Calculated properties

Nb2TiMo (P4/mmm) (+1% uniaxial strain along [001]) was studied in CHGNet 0.3.0 (machine-learned potential), where its strain energy per atom equals 0.328 meV/atom and its uniaxial stress (tension positive) equals 0.590 GPa.
Within PBEsol, Ru₉Ni (P-6m2, #187) (-3.6% biaxial strain in the (0001) plane) is found to have a strain energy per atom of 86.00 meV/atom and an average in-plane stress (tensile positive) of -31.05 GPa.
Within r2SCAN, Hg5ZnSe5Te (P3) (+3% biaxial strain in the (0001) plane, other dimensions held) is found to have a strain energy per atom of 16.83 meV/atom and an average in-plane stress (tensile positive) of 2.919 GPa.
Within r2SCAN, Nb₂O₅ (C2/m, #12) (+4.5% shear strain between [001] and [010]) is found to have a strain energy per atom of 2.148 meV/atom and a tangential stress of 0.890 GPa.
Within PET-OMat-S (machine-learned potential), MnFe₄Pt₃Pd₄ (Pmmm, #47) (+1.5% shear strain between [100] and [010]) (remark: not the ground state) is found to have a strain energy per atom of 1.019 meV/atom and a tangential stress of 1.517 GPa.
In₅GaP₄Sb₂ (Pmm2, #25) (-0.8% biaxial strain in the (010) plane) was studied in PBEsol, where its strain energy per atom equals 1.274 meV/atom and its average in-plane stress (tensile positive) equals -0.913 GPa.
Within r2SCAN, ordered Hf₀.₅Ti₀.₅GeO₄ (Imm2, #44) (+0.75% biaxial strain in the (001) plane) is found to have a strain energy per atom of 1.324 meV/atom and an average in-plane stress (tensile positive) of 2.777 GPa.
Ca4Bi2O (I4/mmm) (+4.5% biaxial strain in the (100) plane, other dimensions held) was studied in PET-OMat-S (machine-learned potential), where its strain energy per atom equals 31.71 meV/atom and its average in-plane stress (tensile positive) equals 3.756 GPa.
In₅AlP₅Sb (Pmm2, #25) (-1% uniaxial strain along [100]) was studied in PBEsol, where its strain energy per atom equals 0.714 meV/atom and its uniaxial stress (tension positive) equals -0.877 GPa.
Within MACE-MPA-0+D3(BJ) (machine-learned potential), C₄H₅NO₄Se (P-1, #2) (+2.4% uniaxial strain along [010], other dimensions held) is found to have a strain energy per atom of 0.774 meV/atom and a uniaxial stress (tension positive) of 0.843 GPa.
O1-NiO₂ (P-3m1, #164) (+1.6% uniaxial strain along [1-100]) was studied in r²SCAN+D3(BJ), where its strain energy per atom equals 2.652 meV/atom and its uniaxial stress (tension positive) equals 5.588 GPa.
Within HSE06, CuAl8 (I4/mmm) (+2% biaxial strain in the (001) plane, other dimensions held) (remark: doubtful) is found to have a strain energy per atom of 8.712 meV/atom.